{"compound": "YNi2P2", "space_group": "P4/nmm, No. 129", "method": "r2SCAN", "unscreened plasma energy of the conduction electrons [eV]": 3.99, "lowest bare plasma energy over all polarisations [eV]": 3.06, "lowest volume plasmon energy E_p [eV]": 18.87, "solar absorptance of an opaque sample [%]": 45, "luminous transmittance of a 10 nm thick film [%]": 26, "bandwidth of hyperbolic dispersion [eV]": 0.00}